Computed values

breaking of the Sn-O bond by aqueous F⁻ in tin silicate modeled as the cluster SnF3-OSi(OH)3, 3 additional explicit waters, etchant concentration 1 mol/L, via initial coordination of the entering group to the metal | PBE0-D3(BJ)/SMD//B3LYP-D4 (remark: this method missed its lab check; includes the metal's uptake of water; the metal may hold too few waters; forms with a further bridge, which can be much lower, were left out) | Gibbs energy of the reactant complex relative to the separated reactants (25 °C) -140.7 kJ/mol | Gibbs energy of the first transition state relative to the separated reactants (Sn-F forms and 2 H transfers, 25 °C) -88.1 kJ/mol | Gibbs energy of the first intermediate relative to the separated reactants (with the bond whole and a new group other than water on the metal, 25 °C) -156.8 kJ/mol | Gibbs energy of the second transition state relative to the separated reactants (H transfer, 25 °C) -126.7 kJ/mol | Gibbs energy of the second intermediate relative to the separated reactants (with the bond whole and a new group other than water on the metal, 25 °C) -134.2 kJ/mol | Gibbs energy of the product complex relative to the separated reactants (25 °C) -141.6 kJ/mol
attack by H3PO4(aq) on the SiON model cluster Si(OH)3-OSi(NH2)3 with rupture of the Si–O bond, 3 additional explicit water molecules, 1 M etchant, associative mechanism | r²SCAN-D4/SMD//B3LYP-D4 (remark: this method missed its lab check) | Gibbs energy of the reactant complex relative to the separated reactants (25 °C) -33.8 kJ/mol | Gibbs energy of the first transition state relative to the separated reactants (Si-O forms, 25 °C) 15.3 kJ/mol | Gibbs energy of the intermediate relative to the separated reactants (adduct, 25 °C) 5.1 kJ/mol | Gibbs energy of the second transition state relative to the separated reactants (Si-O breaks and 2 H transfers, 25 °C) 29.3 kJ/mol | Gibbs energy of the product complex relative to the separated reactants (25 °C) -23.2 kJ/mol